Q: What does HSE06 hybrid DFT give for SiGeC4P8 (P-43m)?
A: The calculated E_gap is 0.00 eV.

Q: What does DFT (PBE) give for a 2D sheet of MoO2 (biaxially strained in plane by +4%)?
A: The electron affinity (EA) is 6.19 eV.

Q: What does DFT (PBE) give for ScCdInO4 (Imma, No. 74) (ε_[100] = -1.5%, uniaxial)?
A: The volume per atom is 13.9 Å³ per atom.

Q: What does DFT (PBE) give for Fe3CoPt4Ni4 (Pmm2) (+2% uniaxial strain along [100])?
A: The unit-cell edge length a is 3.800 Å, the length of lattice vector b is 3.734 Å, the lattice constant c is 10.99 Å, the density is 13.22 g/cm³, the average distance from each atom to its closest neighbor is 2.570 Å and the shortest Fe–X distance (X in the first shell) is 2.495 Å.

Q: What does vdW-DF-C09 give for PbSnBr6 (P312, No. 149)?
A: The calculated smallest direct gap is 1.328 eV.

Task: estimate the DFT (PBE) result for CdMn5Se6 (C2/m) (remark: not the ground state).
Answer: density 5.855 g/cm³, average distance from each atom to its closest neighbor 2.673 Å, unit-cell edge length a 14.04 Å, length of lattice vector b 3.871 Å, lattice constant c 9.265 Å and angle between the a and c axes of the conventional cell 104.1 deg

Q: What does DFT-LDA give for NiCu3Al3 (Cm, No. 8) (ε_[010] = -2.25%, uniaxial)?
A: The density of states N(E) averaged over approximately E_F ± 0.2 eV is 0.246 states/eV per atom.

Q: What does PET-MAD-S 1.6 (machine-learned potential) give for La2Pd3IrSn4 (P4mm)?
A: The volume per atom is 22.5 Å³ per atom.